Computed values

OFR2 gives Cu$_3$SbS$_4$ (space group P$\bar{4}$3m) (P$\bar{4}$3m atomic arrangement) a computed VBM–CBM gap of 0.00 eV. As measured, Cu3SbS4 (famatinite, I-42m) has a band gap of 0.74 eV (298 K).
PBEsol predicts that Pd$_{15}$Pt (space group P$\bar{6}$m2) (cell parameters taken from PtAu$_{15}$) has a computed VBM–CBM gap of 0.00 eV.
HSE12s gives SrBa2PbTe4 (space group P2/m) a computed VBM–CBM gap of 2.45 eV.
r2SCAN-L gives ZnTiLa$_2$As$_2$O$_2$ (space group P$\bar{4}$m2) ([100] axis strained uniaxially by -1.5%) a computed VBM–CBM gap of 0.00 eV.